Simulation summary

With scalar-relativistic Hartree-Fock, we obtain for an isolated pair of neutral P and Sb atoms (lowest electronic state found, relative to the separate atoms) (remark: not checked against measurements) an energy relative to the separated atoms at R = 0.7 Å of 515.8 eV, an energy relative to the separated atoms at R = 0.8 Å of 314.1 eV, an energy relative to the separated atoms at R = 0.9 Å of 197.6 eV, an energy relative to the separated atoms at R = 1 Å of 129.2 eV, an energy relative to the separated atoms at R = 1.1 Å of 86.99 eV and an energy relative to the separated atoms at R = 1.2 Å of 59.38 eV. With scalar-relativistic PBE0, we obtain for the Mn + Cs system (two neutral atoms in free space) (most stable electronic state found, E = 0 for the dissociated atoms) (remark: not checked against measurements) an energy relative to the separated atoms at R = 2.2 Å of 2.367 eV, an energy relative to the separated atoms at R = 2.4 Å of 1.462 eV, an energy relative to the separated atoms at R = 2.6 Å of 0.910 eV, an energy relative to the separated atoms at R = 2.8 Å of 0.557 eV, an energy relative to the separated atoms at R = 3 Å of 0.343 eV and an energy relative to the separated atoms at R = 3.25 Å of 0.216 eV. Calculations on the O + Ne system (two neutral atoms in free space) (most stable electronic state found, E = 0 for the dissociated atoms) with scalar-relativistic CCSD(T) (remark: not checked against measurements) yield an energy relative to the separated atoms at R = 2.2 Å of 0.142 eV, an energy relative to the separated atoms at R = 2.4 Å of 0.049 eV and an energy relative to the separated atoms at R = 2.6 Å of 0.013 eV. Calculations on the Zn + Lu system (two neutral atoms in free space) (most stable electronic state found, E = 0 for the dissociated atoms) with scalar-relativistic LDA (remark: not checked against measurements) yield an energy relative to the separated atoms at R = 2.4 Å of -0.257 eV, an energy relative to the separated atoms at R = 2.6 Å of -0.609 eV and an energy relative to the separated atoms at R = 2.8 Å of -0.709 eV. Calculations on the Pd + La system (two neutral atoms in free space) (most stable electronic state found, E = 0 for the dissociated atoms) with scalar-relativistic LDA (remark: not checked against measurements) yield an energy relative to the separated atoms at R = 0.8 Å of 678.0 eV, an energy relative to the separated atoms at R = 0.9 Å of 419.3 eV, an energy relative to the separated atoms at R = 1 Å of 255.7 eV, an energy relative to the separated atoms at R = 1.1 Å of 155.1 eV, an energy relative to the separated atoms at R = 1.2 Å of 93.93 eV and an energy relative to the separated atoms at R = 1.3 Å of 56.50 eV. With scalar-relativistic ωB97M-V, we obtain for the Sr + Lu system (two neutral atoms in free space) (most stable electronic state found, E = 0 for the dissociated atoms) (remark: not checked against measurements) an energy relative to the separated atoms at R = 2.4 Å of 2.100 eV, an energy relative to the separated atoms at R = 2.6 Å of 1.225 eV, an energy relative to the separated atoms at R = 2.8 Å of 0.728 eV and an energy relative to the separated atoms at R = 3 Å of 0.491 eV. Calculations on the K + Co system (two neutral atoms in free space) (most stable electronic state found, E = 0 for the dissociated atoms) with scalar-relativistic MP2 (remark: not checked against measurements) yield an energy relative to the separated atoms at R = 0.5 Å of 982.3 eV, an energy relative to the separated atoms at R = 0.6 Å of 529.4 eV, an energy relative to the separated atoms at R = 0.7 Å of 286.2 eV, an energy relative to the separated atoms at R = 0.8 Å of 162.7 eV, an energy relative to the separated atoms at R = 0.9 Å of 97.00 eV and an energy relative to the separated atoms at R = 1 Å of 59.43 eV. With scalar-relativistic LDA, we obtain for the Ge + Cs system (two neutral atoms in free space) (most stable electronic state found, E = 0 for the dissociated atoms) (remark: not checked against measurements) an energy relative to the separated atoms at R = 1.3 Å of 61.89 eV, an energy relative to the separated atoms at R = 1.4 Å of 42.45 eV, an energy relative to the separated atoms at R = 1.5 Å of 29.00 eV, an energy relative to the separated atoms at R = 1.6 Å of 19.68 eV, an energy relative to the separated atoms at R = 1.8 Å of 8.748 eV and an energy relative to the separated atoms at R = 2 Å of 3.482 eV. Calculations on a free pair of neutral zinc atoms (most stable electronic state found, E = 0 for the dissociated atoms) with scalar-relativistic MP2 (remark: not checked against measurements) yield an energy relative to the separated atoms at R = 2.4 Å of 0.325 eV, an energy relative to the separated atoms at R = 2.6 Å of 0.131 eV and an energy relative to the separated atoms at R = 2.8 Å of 0.036 eV. Calculations on the H + C system (two neutral atoms in free space) (most stable electronic state found, E = 0 for the dissociated atoms) with scalar-relativistic LDA (remark: not checked against measurements) yield an energy relative to the separated atoms at R = 0.25 Å of 128.2 eV, an energy relative to the separated atoms at R = 0.3 Å of 89.16 eV, an energy relative to the separated atoms at R = 0.35 Å of 62.75 eV, an energy relative to the separated atoms at R = 0.4 Å of 44.24 eV, an energy relative to the separated atoms at R = 0.45 Å of 31.01 eV and an energy relative to the separated atoms at R = 0.5 Å of 21.42 eV. Calculations on the Pt + Au system (two neutral atoms in free space) (most stable electronic state found, E = 0 for the dissociated atoms) with scalar-relativistic ωB97M-V (remark: not checked against measurements) yield an energy relative to the separated atoms at R = 1 Å of 344.6 eV and an energy relative to the separated atoms at R = 1.1 Å of 217.4 eV. With scalar-relativistic MP2, we obtain for the F + Bi system (two neutral atoms in free space) (most stable electronic state found, E = 0 for the dissociated atoms) (remark: not checked against measurements) an energy relative to the separated atoms at R = 0.35 Å of 3168.1 eV, an energy relative to the separated atoms at R = 0.4 Å of 2228.5 eV, an energy relative to the separated atoms at R = 0.45 Å of 1608.4 eV, an energy relative to the separated atoms at R = 0.5 Å of 1179.6 eV, an energy relative to the separated atoms at R = 0.6 Å of 658.7 eV and an energy relative to the separated atoms at R = 0.7 Å of 386.1 eV. With scalar-relativistic Hartree-Fock, we obtain for the Ni + Cs system (two neutral atoms in free space) (most stable electronic state found, E = 0 for the dissociated atoms) (remark: not checked against measurements) an energy relative to the separated atoms at R = 0.7 Å of 720.2 eV, an energy relative to the separated atoms at R = 0.8 Å of 435.1 eV, an energy relative to the separated atoms at R = 0.9 Å of 263.4 eV, an energy relative to the separated atoms at R = 1 Å of 161.7 eV, an energy relative to the separated atoms at R = 1.1 Å of 101.6 eV and an energy relative to the separated atoms at R = 1.2 Å of 65.49 eV. With scalar-relativistic PBE0, we obtain for the H + Hg system (two neutral atoms in free space) (most stable electronic state found, E = 0 for the dissociated atoms) (remark: not checked against measurements) an energy relative to the separated atoms at R = 1.3 Å of 1.311 eV, an energy relative to the separated atoms at R = 1.4 Å of 0.389 eV, an energy relative to the separated atoms at R = 1.5 Å of -0.129 eV and an energy relative to the separated atoms at R = 1.6 Å of -0.391 eV. With scalar-relativistic CCSD(T), we obtain for an isolated pair of neutral Se and Sr atoms (lowest electronic state found, relative to the separate atoms) (remark: not checked against measurements) an energy relative to the separated atoms at R = 0.35 Å of 5596.1 eV, an energy relative to the separated atoms at R = 0.4 Å of 3878.4 eV, an energy relative to the separated atoms at R = 0.45 Å of 2777.6 eV, an energy relative to the separated atoms at R = 0.5 Å of 2063.3 eV, an energy relative to the separated atoms at R = 0.6 Å of 1129.5 eV and an energy relative to the separated atoms at R = 0.7 Å of 641.9 eV. With scalar-relativistic ωB97M-V, we obtain for the Ne + Rb system (two neutral atoms in free space) (most stable electronic state found, E = 0 for the dissociated atoms) (remark: not checked against measurements) an energy relative to the separated atoms at R = 3 Å of 0.061 eV.